DFT results

DFT (PBEsol) gives In2TeS4 (No. 87) a volume per atom of 25.4 Å³ per atom. MS-PBEl gives Nb2RuAg (No. 123) (at the lattice parameters of Nb2RuNi) a D(E) averaged from about 0.2 eV below to about 0.2 eV above E_F of 0.719 states/eV per atom and an average v_F of 5.378 10⁵ m/s. DFT (PBEsol) predicts that Ga2BP3 (No. 156) (remark: doubtful) has a static dielectric constant of 12.0. DFT (PBEsol) gives HfWSi (No. 62) a softest optical mode frequency at q = 0 (negative if unstable) of 98.26 cm^-1. r2SCAN meta-GGA predicts that Cd5Se2Te3 (No. 119) (remark: without LO-TO splitting) has a highest Γ-point phonon frequency of 179 cm^-1. DFT (PBEsol) gives CaMg2Pt2 (No. 139) a c33 of 155.4 GPa, a c44 of 21.59 GPa, a direction-averaged ω_p of 5.307 eV, an in-plane Drude plasma frequency of 4.295 eV, a Drude plasma energy ħω_p along the c axis of 6.899 eV and a directionally averaged resistivity–mean free path product of 14.50 10⁻¹⁶ Ω m². HSE06 hybrid DFT gives YSc4GaN6 (No. 47) a computed E_g of 1.28 eV. Hartree-Fock predicts that In2AlNAs2 (No. 119) (+0.5% (001) biaxial strain) has a computed E_g of 5.59 eV. HSE06 hybrid DFT gives SiSn (P-6m2) a computed E_g of 0.67 eV. HSE06+D3(BJ) predicts that K2ThBr6 (No. 162) (-1% uniaxial strain parallel to [11-20]) has a computed direct band gap of 5.614 eV, a ΔE vs. the undeformed cell of 0.134 meV per atom and a uniaxial stress σ (positive in tension) of -0.117 GPa. HSE06 hybrid DFT predicts that LaPtGeN (No. 129) has a computed E_g of 0.00 eV. PET-MAD-S 1.6 (machine-learned potential) predicts that InGa5Sb3As3 (No. 156) has a B_0 of 55 GPa. DFT (PBEsol) gives TiGaN2 (No. 123) a volume per atom of 9.6 Å³ per atom. HISS gives FeCoNi2 (No. 123) (+2% (001) biaxial strain) (remark: doubtful: it relaxed to a cell whose proportions differ from the given one's by over 8%) a volume per atom of 11.6 Å³ per atom. r²SCAN+D3(BJ) gives hcp magnesium (-3.6% uniaxial strain parallel to [11-20]) a D(E) averaged from about 0.2 eV below to about 0.2 eV above E_F of 0.349 states/eV per atom, an average v_F of 9.467 10⁵ m/s, a direction-averaged ω_p of 7.408 eV, a directionally averaged resistivity–mean free path product of 10.56 10⁻¹⁶ Ω m² and a uniaxial stress σ (positive in tension) of -2.423 GPa. HSE06+D3 gives 3R-molybdenum diselenide (No. 160) (-1% uniaxial strain parallel to [11-20]) an a of 3.263 Å, a length of lattice vector c of 19.66 Å, a D_calc of 7.021 g/cm³, an average nearest-neighbour interatomic distance of 2.500 Å, a d_min(Se–first shell) of 2.500 Å and a maximum distance from Se to its first-shell neighbors of 2.509 Å. Experiment gives unstrained MoSe2 (3R, R3m) a = 3.292, c = 19.392 Å. Experiment gives unstrained MoSe2 (P63/mmc) a density of 6.9 g/cm³.